r2SCAN predicts that the (103) surface of PdPt4S5 [P42/mmc] has a surface formation energy of 1.06 J m⁻².
r2SCAN predicts that the (110) surface of ZnRuO4 [P2/c] has a surface formation energy of 0.66 J m⁻².
r2SCAN gives the (10-1) surface of SrPbLa2Ga2O8 [P21] a surface formation energy of 0.95 J m⁻².
r2SCAN gives the (110) surface of LiMg2AuAs2 [I-42d] a surface formation energy of 0.59 J m⁻².
r2SCAN+rVV10 predicts that the (110) face of barium magnesium tantalum oxide (Ba2MgTaO6) [Fm-3m] has a surface formation energy of 1.21 J m⁻².
r2SCAN predicts that the (101) surface of Pd2Ga [Pnma] has a surface formation energy of 1.51 J m⁻².
PBEsol gives the (10-11) surface of Cs6HgTl6Ge6 [R-3] a surface formation energy of 0.16 J m⁻².
r2SCAN predicts that the (001) face of RhGa3 intermetallic [P42/mnm] has a surface formation energy of 1.01 J m⁻².
r2SCAN predicts that the (0001) face of As16Ba4Ga4K3Mn12 [P-3m1] has a surface formation energy of 0.69 J m⁻².
r2SCAN predicts that the (110) face of iridium aluminum silicide (Ir3AlSi3) [P41212] (remark: perhaps lowered by a distortion) has a surface formation energy of 1.96 J m⁻².
r2SCAN predicts that the (311) face of rhodium indium phosphide (RhInP) [F-43m] has a surface formation energy of 0.17 J m⁻².
r2SCAN gives the (111) face of Fe3Pd intermetallic [Fm-3m] a surface formation energy of 2.22 J m⁻².